Pd2Pt2Al in I4/mmm, +1% uniaxial strain along [100]
functional: MS-PBEl
electronic DOS in a window of about ±0.2 eV centered on the Fermi energy: 0.985 states/eV per atom

bcc tungsten
functional: DFT-r2SCAN
electronic DOS in a window of about ±0.2 eV centered on the Fermi energy: 0.394 states/eV per atom
average Fermi velocity: 8.470 10⁵ m/s

FeNiAl2 in P4/mmm
functional: r2SCAN+rVV10
electronic DOS in a window of about ±0.2 eV centered on the Fermi energy: 0.470 states/eV per atom
average Fermi velocity: 3.457 10⁵ m/s

TiSi2-type titanium digermanide, ε = +3% along [100], all other strain components zero
functional: DFT-PBEsol
electronic DOS in a window of about ±0.2 eV centered on the Fermi energy: 0.362 states/eV per atom
total energy per atom referenced to zero strain: 9.755 meV atom⁻¹
uniaxial stress (tension positive): 6.552 GPa